α-cristobalite SiO2(101) with 4.9 Si-H per nm², reaction Si-H* + MoCl5 → Si-Cl* + MoHCl4, 1.63 nm² cell
functional: HSE06-D3(BJ)//r²SCAN+rVV10
remark: not checked against measurements
reaction energy (from the separated reactants to the adsorbed products): -0.99 eV
reaction energy (from the separated reactants to the separated products): -0.46 eV
desorption energy of the gaseous product: 0.53 eV

gas-phase dissociative ionization e⁻ + Ru(allyl)I(CO)3 → Ru(allyl)(CO)3⁺ + I + 2 e⁻
functional: PBE0-D3(BJ)//ωB97X-D3(BJ)
remark: not checked against measurements
thermochemical threshold energy at 0 K: 9.24 eV